crystal  symmetry  system  method  remark  result  measured
(110)-oriented Fe₂La₂P₂N surface  C2/m  3.5-Å-thick slab  PET-OMat-S (machine-learned potential)  -  surface energy σ 1.09 J/m²  -
(110)-oriented Sn₂Pb₃SeTe₄ surface  I4/mmm  6.3-Å-thick slab  HISS  -  conduction band minimum below the vacuum level 3.37 eV  -
WRh3  P63/mmc  Pd substituting for Rh, 1 in 18  MACE-MPA-0 (machine-learned potential)  -  substitution energy 0.52 eV  -
ReTcLa₂Na₄N₈  C2  -  HSE06  doubtful: it includes the strain energy of another functional's geometry  alloy formation enthalpy from the I4̄ parent compounds Na₂LaReN₄ and Na₂LaTcN₄ 0.066 meV atom⁻¹  -
ordered YSc₁.₅In₁.₅N₄  P4̄m2  neutral yttrium-on-indium antisite defect (Y_In) (site 3 of 3), cell size N_atoms = 32  TPSSh  -  computed largest energy gap near the Fermi level 1.547 eV; computed energy gap between occupied and unoccupied states 1.547 eV  -
Ag2HgSnS3Te  Cm  -  HISS  -  computed band gap 1.07 eV  -
Hf₃Ge₂  P4/mbm  substitutional bismuth impurity at the hafnium site (Bi_Hf) (4-fold site), 1 in every 18 substituted  r2SCAN  -  substitution energy 3.12 eV  -
IrCs₃F₆  C2/m  neutral oxygen interstitial defect (Oᵢ), 30-atom cell, μ_i = μ_i(pure element)  SevenNet-l3i5 (machine-learned potential)  -  formation enthalpy -0.45 eV  -
(001)-oriented cubic barium disilicide surface  -  8.3-Å-thick slab  sX-LDA  -  computed band gap 0.00 eV  bulk BaSi2 (phase not stated): band gap = 1.3 eV (approximate value)
Zn₄Ag₈Ca  C2/m  -  r2SCAN  -  DOS within ~0.4 eV of E_F 0.327 states/eV per atom  -
NiTi₅Sb₃  P6₃/mcm  substitutional magnesium impurity at the titanium site (Mg_Ti) (8-fold site), 1 in every 20 substituted  HSE06  -  DOS within ~0.4 eV of E_F 0.430 states/eV per atom  -
(001)-oriented PtTa surface  Cmcm  13.4-Å-thick slab  PBEsol  -  DOS within ~0.2 eV of E_F 0.759 states/eV per atom  -